Ru(0001) whose terrace holds 1.0 F atoms per nm², etch step *RuO2F + *F → RuO2F2(g) (the Ru is an adatom, and takes F from the terrace), 1.01 nm² cell by rev-vdW-DF2//r2SCAN+rVV10 (remark: not checked against measurements; a higher saddle may lie on the way; a structure isn't fully relaxed; its electronic state is in doubt) -> reverse reaction barrier with the products still adsorbed 0.11 eV
otherwise H-covered Si(001)-2×1 with unrebonded SB steps, reaction CH3* + H* → CH4(g) (recombinative desorption) at two neighbouring atoms of a step's edge (Si-CH3 and Ge-H), 4.73 nm² cell by r2SCAN+rVV10 (remark: this method missed its lab check on barriers; a spin crossing wasn't calculated; a state with two lone dangling bonds may have a lower, spin-polarized form; its electronic state is in doubt) -> reverse activation barrier measured from the adsorbed final state 1.16 eV
bare monoclinic HfO2(001), etch step CCl4(g) → CCl3 (near the surface, with no covalent bond to it) + Cl (on 2 Hf), where the CCl3 is held as a cation (CCl4 breaking its C-Cl bond), 1.06 nm² cell by r2SCAN+rVV10 (remark: not checked against measurements; the product is barely a minimum; the surface is metastable, as it has a lower form) -> reverse activation energy 0.02 eV
fluorinated (111) facet of bixbyite In2O3 carrying 10.1 F per square nanometre, etch step *InF4 + *O + HF(g) + HF(g) → *InF4-F + *O-H + HF(g) (HF splitting its H-F bond over InF4 and O, with a second HF as the proton's relay), 1.78 nm² cell by HSE06-D3(BJ)//r2SCAN+rVV10 (remark: not checked against measurements; a barrierless path may exist; a higher saddle may lie on the way; the saddle covers only a later part of the step; the saddle covers only part of the step; the saddle may be that of another motion; the surface has many forms, and lower ones may exist) -> reverse reaction barrier with the products still adsorbed 0.25 eV
Mo(110) whose terrace holds 3.6 F atoms per nm², etch step *MoF4 + *F → MoF5(g) (the Mo is an adatom, and takes F from the terrace), 1.12 nm² cell by rev-vdW-DF2//r2SCAN+rVV10 (remark: not checked against measurements; a higher saddle may lie on the way) -> reverse reaction barrier with the products still adsorbed 0.15 eV
Si dangling bond with three O back bonds near the interface of SiO2 on 4H-SiC{0001} polar faces, 4.6 Å into the amorphous SiO2 from interface 1, the Si face, (0001), of 4H-SiC against SiO2, total charge 0, reaction: Si• + HF → Si-F + H by RPBE (remark: one path at one site in one model; the released atom ends up bonded, not free; an end point may not be fully relaxed; more than one step, with one saddle converged; not checked against measurements) -> reverse activation energy 3.48 eV
bare monoclinic ZrO2(-111), etch step *ZrF + HF(g) → *ZrF-F + H (on 1 O) (HF splitting its H-F bond; once the site has reacted with 1 HF), 1.33 nm² cell by HSE06-D3(BJ)//r2SCAN+rVV10 (remark: not checked against measurements; a higher saddle may lie on the way; the saddle covers only a later part of the step; the saddle covers only part of the step) -> reverse activation energy 0.00 eV
V_O defect in the interface region of a-SiO2 on a-InGaZnO4, 2.2 Å into the amorphous InGaZnO4 from interface 1, total charge +1, reaction: H in the O vacancy → the vacancy + H on a nearby anion by DFT-HSE06 (remark: one path at one site in one model; an end point may not be fully relaxed; may include a change elsewhere in the stack; the products have a lower arrangement; not checked against measurements) -> reverse activation energy 1.31 eV, total-energy change from initial to final state 0.18 eV
an O vacancy near the interface of orthorhombic Hf0.5Zr0.5O2(100) on amorphous SiO2, 1.8 Å into the amorphous SiO2 from interface 1, total charge 0, reaction: Si-Si + a free H atom → Si• + H-Si, or a bridge of H by DFT-r2SCAN (remark: one path at one site in one model; an end point may not be fully relaxed; may include a change elsewhere in the stack; more than one step, with one saddle converged; the path dips below its end; not checked against measurements) -> reverse activation energy 0.48 eV
W(110) whose terrace holds 3.5 Cl atoms per nm², etch step *WCl3 + *Cl → WCl4(g) (the W is an adatom, and takes Cl from the terrace), 1.13 nm² cell by rev-vdW-DF2//r2SCAN+rVV10 (remark: not checked against measurements; a higher saddle may lie on the way; a structure isn't fully relaxed) -> reverse reaction barrier with the products still adsorbed 0.11 eV
clean Si(001)-(2×1) surface with rebonded SB step edges, reaction PH3(g) → PH2* + H* (dissociative adsorption) at the two atoms of the upper terrace's last dimer (bare Si and bare Si), 4.73 nm² cell by rev-vdW-DF2//r2SCAN+rVV10 (remark: r2SCAN+rVV10 missed its lab check on barriers; a bare dimer is flat rather than buckled in some state; a structure isn't fully relaxed; other bonds change too; the steps were kept buckled, though a level form with spins is lower in some methods) -> reverse activation energy 1.68 eV
Ga DB (As_2O back-bonded) near Al2O3/GaAs(001) with Ga termination, 0.5 Å into the GaAs from interface 2, the lower cation-terminated (001) face of GaAs against Al2O3, total charge 0, reaction: Ga• + NH3 → Ga-NH2 + H by HISS (remark: one path at one site in one model; the released atom ends up bonded, not free; not checked against measurements) -> reverse activation energy 0.56 eV
host O atom near the interface of a-Al2O3 on a-In3GaZn2O8, 4.2 Å into the amorphous In3GaZn2O8 from interface 2, total charge +1, reaction: O-H → H on another O, sought towards the channel's middle by HISS (remark: one path at one site in one model; the products have a lower arrangement; not checked against measurements) -> reverse activation energy 0.56 eV, total-energy change from initial to final state -0.25 eV
β-Si3N4(0001) terminated with 6.0 NH2/nm² and 6.0 NH/nm², etch step (*N)2Si(OH)2 + H2O(g) → (*N)Si(OH)3 + *NH (H2O breaking the Si-N back bond; once the site has reacted with 1 H2O; the site also has a dative bond to *NH2), 1.50 nm² cell by r2SCAN+rVV10 (remark: this method missed its lab check on barriers; a higher saddle may lie on the way; a lower path may exist; other bonds change too) -> reverse activation energy 2.00 eV
near-interface V_N, Si3N4 on the polar faces of GaN, 6.0 Å into the GaN from interface 2, the N face, (000-1), of GaN against Si3N4, total charge +1, reaction: the N vacancy + H2 → 2 H on its cations by DFT-HSE06 (remark: one path at one site in one model; the H2 is bound to the site; not checked against measurements) -> reverse activation energy 1.86 eV
SiO2 on (001) silicon, Si dangling bond (backed by three Si, a centre of the Pb family) near the interface, 0.9 Å into the Si from interface 1, total charge +1, reaction: Si-H + H on an anion → bare Si + H2 by HISS (remark: one path at one site in one model; the H2 is bound to the site; may include a change elsewhere in the stack; the same calculation in HSE06 missed its lab check) -> reverse activation energy 0.57 eV